Calculated properties

BaCaS2 (Pnma) was studied in DFT-r2SCAN, where its net moment equals 0.00 μB/atom.
Zn3In2N4 (R-3m) was studied in DFT-r2SCAN, where its energy of formation equals -0.02 eV/atom.
WAsO4 (Pmc2_1) was studied in r2SCAN+rVV10, where its energy of formation equals -1.83 eV/atom.
Mn3Zn2Ge5 (Cmcm) was studied in DFT-r2SCAN, where its net moment equals 0.00 μB/atom.
Within the RPA on the volume (on r2SCAN's orbitals), ReRuOsIr (Amm2) is found to have a volume by the RPA of 14.02 Å³ per atom.
Within DFT-r2SCAN, Cr3BeP2 (Pmc2_1) is found to have a bulk modulus of 114 GPa.
Within DFT-r2SCAN, the (010) surface of RbF (Cmcm) is found to have a surface energy of 0.18 J/m2.
TcMn2C (Pnma) was studied in DFT-r2SCAN, where its density equals 8.18 g/cm³, its energy above competing phases equals 86 meV/atom, its cohesive energy equals 5.08 eV/atom and its states at Fermi level equals 0.44 per eV per atom.
TaMoC (C2/m) was studied in DFT-r2SCAN, where its theoretical band gap equals 0.00 eV.
Within a photovoltaic cell's simulation (drift-diffusion, with HSE06's gap and AMSET on r2SCAN's bands), BiSe2 (C2/m) is found to have a cell efficiency under the laser at 520 nm of 13.2 %, a fill factor under the laser at 520 nm of 71 %, a short-circuit current per watt under the laser at 520 nm of 419 mA/W and an open-circuit voltage under the laser at 520 nm of 0.45 V.
InBi2Te (P-3m1) was studied in r2SCAN+rVV10, where its density equals 7.52 g/cm³, its energy above competing phases equals 37 meV/atom, its cohesive energy equals 2.75 eV/atom and its states at Fermi level equals 0.11 per eV per atom.
Within r2SCAN+rVV10, Ni3In2 (P63/mmc) (no spin) is found to have a volume of 14.9 Å³/atom.
Lu2FeCoC2 (Pmmm) was studied in DFT-PBEsol, where its theoretical band gap equals 0.00 eV.
TaMn2GeC2 (P63/mmc) was studied in DFT-r2SCAN, where its net moment equals 0.00 μB/atom.
Within r2SCAN+U, CuMgV2O6 (C2) (remark: the magnetic order is undecided) is found to have a largest atomic moment of 0.80 μB, a magnetisation of 0.11 T and a lead of parallel spins over the best other order of 0.0 meV per magnetic atom.
Ge (116) (I-42d) was studied in DFT-r2SCAN (remark: may be polar), where its surface energy equals 0.79 J/m2. In experiments on Ge (Fd-3m), the surface energy is 1.06 J/m² ({111} implied).
W3Al8 (10-1) (C2/m) was studied in DFT-r2SCAN, where its work function equals 3.91 eV.
Within DFT-r2SCAN, Cu8In6RhSnO16 (P-1) (remark: the magnetic order is undecided) is found to have a net moment of 0.00 μB/atom.
cubic BaVO3 (u: 4.2, j: 0.5, bands: r2scan, kelvin: 600) was studied in r2SCAN+DMFT on the frontier bands at 600 K with U = 4.2 eV and J = 0.5 eV, paramagnetic, where its paramagnet's gap by DMFT on the frontier bands equals 0.0 eV and its paramagnet's lasting local moment along one axis by DMFT on the frontier bands equals 0.4 μB.
La3GdO (Pm-3m) was studied in r2SCAN+rVV10, where its energy of formation equals -1.26 eV/atom.
SrCoO2F (Pna2_1) was studied in r2SCAN+U, where its net moment equals 0.00 μB/atom.
Within r2SCAN+rVV10, Cr3Mn2 (110) (P-42_1m) is found to have a surface energy of 2.14 J/m2.
Within DFT-HSE06, Ba2ScSi2O7Br (P4bm) is found to have an energy of formation of -3.10 eV/atom.
Within DFT-r2SCAN, Y2PdAs2 (30-38) (P6_3/mmc) is found to have a surface energy of 1.31 J/m2.